formula & case & functional & remark & log₁₀ of the Arrhenius prefactor for the surface reaction starting from the adsorbed state, in s⁻¹, at 250 °C & log10 k_fwd (k_fwd in s⁻¹, adsorbed reactant) at 250 °C \\
\hline
bare Cu(111) & reaction Hf(OtBu)4 → C16H35HfO4* + H* (by C-H scission; Hf(OtBu)4 = tetrakis(tert-butoxo)hafnium) at a full inhibitor layer of acetylacetone (enol) (bound by Hacac → C5H7O2* + ½ H2; 2.7 per nm²), less one molecule per cell,, 1.48 nm² cell, gas at 10 Pa & transition-state theory on r²SCAN+rVV10 & not checked against measurements; the inhibitors move aside, over an unknown barrier; with estimated vibrations & 11.6 & -0.5 \\